Within DFT (r2SCAN), monoclinic intermetallic Ag4CuAl3 (P2/m, No. 10) is found to have an incompressibility of 110 GPa.

monoclinic intermetallic WRu2Al8 (C2/m, No. 12) was studied in PET-MAD-S 1.6 (machine-learned potential), where its incompressibility equals 144 GPa.

Within SevenNet-l3i5 (machine-learned potential), Hf2CrMn (Fm-3m) is found to have an incompressibility of 148 GPa.

Within DFT (r2SCAN), rhombohedral nickel molybdenum fluoride NiMoF6 (R-3, No. 148) is found to have an incompressibility of 35 GPa.

tetragonal Nb2Co2SiGe (P-4m2, No. 115) was studied in DFT-PBEsol, where its incompressibility equals 204 GPa.

Within MACE-MPA-0 (machine-learned potential), rhombohedral CdGeO3 (R-3c, No. 167) is found to have an incompressibility of 177 GPa.

tetragonal intermetallic Sr2PtAuAl12 (I4/mmm, No. 139) was studied in DFT-PBEsol, where its incompressibility equals 78 GPa.

Within DFT (r2SCAN), tetragonal intermetallic Sc3Pt2Ag (P4/mmm, No. 123) is found to have an incompressibility of 121 GPa.

Within PET-OMat-S (machine-learned potential), MgFePd6 (P4/mmm) is found to have an incompressibility of 136 GPa.

hexagonal intermetallic NbAg2 (P6/mmm, No. 191) was studied in hybrid DFT (HSE06), where its incompressibility equals 142 GPa.

Within DFT-PBEsol, LaZnSi (P-6m2) is found to have an incompressibility of 81 GPa.

tetragonal Cu2MgGeSe4 (I-4, No. 82) was studied in PET-OMAD-S (machine-learned potential), where its incompressibility equals 62 GPa.

orthorhombic magnesium cadmium zinc telluride MgCd2Zn3Te6 (Pmm2, No. 25) was studied in DFT-PBEsol, where its incompressibility equals 44 GPa.

C15 LuNi2 (at the lattice parameters of PuNi2) was studied in DFT-PBEsol, where its incompressibility equals 141 GPa.

orthorhombic magnesium scandium tin nitride MgSc2SnN4 (Pmm2, No. 25) was studied in PET-MAD-S 1.6 (machine-learned potential), where its incompressibility equals 145 GPa.

trigonal potassium thallium zinc phosphide KTlZn2P2 (P-3m1, No. 164) was studied in DFT (r2SCAN), where its incompressibility equals 45 GPa.

Within N12, tetragonal MgCu2SiS4 (I-42m, No. 121) is found to have an incompressibility of 81 GPa.

Within DFT-PBEsol, B3AlP3As (Pmm2) is found to have an incompressibility of 131 GPa.

tetragonal Ba2SeH2 (I4/mmm, No. 139) was studied in DFT-PBEsol, where its incompressibility equals 38 GPa.

Within DFT-PBEsol, tetragonal intermetallic Sc3HfCd4 (P4/mmm, No. 123) (at the lattice parameters of Sc3HfZn4) is found to have an incompressibility of 162 GPa.

tetragonal intermetallic Y2TiIr3 (P4/mmm, No. 123) was studied in DFT-PBEsol, where its incompressibility equals 165 GPa.

tetragonal intermetallic CaTi2In4 (I4/mmm, No. 139) was studied in DFT-PBEsol, where its incompressibility equals 76 GPa.

SrPdNiAl5 (Imm2) was studied in hybrid DFT (HSE06), where its incompressibility equals 82 GPa.

Within DFT (r2SCAN), hexagonal intermetallic Zr2Sn (P63/mmc, No. 194) (at the lattice parameters of Ti2Sn) is found to have an incompressibility of 232 GPa.

triclinic Mg4Sn3GeAs8 (P1, No. 1) was studied in PET-MAD-S 1.6 (machine-learned potential), where its incompressibility equals 53 GPa.

Zr3TaIn2C2 (P3m1) was studied in hybrid DFT (HSE06), where its incompressibility equals 143 GPa.

Within HSE06+D3, rhombohedral COS (R3m, No. 160) is found to have an incompressibility of 5 GPa.

Within PET-MAD-S 1.6 (machine-learned potential), tetragonal intermetallic ZrAg3 (P4/nmm, No. 129) is found to have an incompressibility of 84 GPa.

Within PET-MAD-S 1.6 (machine-learned potential), hexagonal Mo4GaSiC2 (P-6m2, No. 187) is found to have an incompressibility of 190 GPa.

Within PET-OMat-S (machine-learned potential), orthorhombic In5N2P3 (Imm2, No. 44) is found to have an incompressibility of 72 GPa.

trigonal silver sodium chloride AgNa2Cl3 (P-3m1, No. 164) was studied in hybrid DFT (HSE06), where its incompressibility equals 30 GPa.

Within MACE-MPA-0 (machine-learned potential), hexagonal sodium niobium selenide NaNbSe2 (P-6m2, No. 187) is found to have an incompressibility of 72 GPa.